4Hb-tantalum diselenide in P6₃/mmc, selenium-site bismuth (Bi_Se) (site 1 of 2), site fraction 1/24 by PBE+D3(BJ) → substitutional energy 1.7 eV
trigonal Ga₄SSe₂Te in P3m1, sulfur-site phosphorus (P_S), site fraction 1/4 by PBE+D3 (remark: doubtful: it includes the strain energy of another functional's geometry) → substitutional energy 1.4 eV
rhombohedral Ru-Pt compound RuPt in R3̄m, ruthenium-site silver (Ag_Ru), +1% biaxial strain in the (0001) plane (cubic {111}), 1 in 16 substituted by DFT-PBEsol → substitutional energy 0.3 eV
rhombohedral BiSSbTe₂ in R3m, sulfur-site selenium (Se_S), site fraction 1/7 by r2SCAN+D3(BJ) (remark: doubtful: it includes the strain energy of another functional's geometry) → substitutional energy 0.1 eV